Calculated properties

Nb₄N₅ in I4/m, tetragonal; r²SCAN; electronic DOS in a window of about ±0.2 eV centered on the Fermi energy 0.203 states/eV per atom
Mn₅SbAs₄ in Immm, orthorhombic; r²SCAN; electronic DOS in a window of about ±0.2 eV centered on the Fermi energy 0.293 states/eV per atom; electron spin polarization in an energy window around E_F 63.24 %; largest local magnetic moment (spin contribution) 4.170 Bohr magnetons
Ta₃TiN₂ in P3m1, trigonal; PBEsol; electronic DOS in a window of about ±0.2 eV centered on the Fermi energy 0.414 states/eV per atom; G_H 124.7 GPa; Young's modulus (Voigt–Reuss–Hill average) 323.3 GPa; elastic stiffness constant C11 443.4 GPa; elastic stiffness constant C12 142.9 GPa; elastic stiffness constant C13 190.4 GPa
SrZn2 in P6/mmm; LDA; electronic DOS in a window of about ±0.2 eV centered on the Fermi energy 0.712 states/eV per atom; Fermi-surface average of v_F 5.699 10⁵ m/s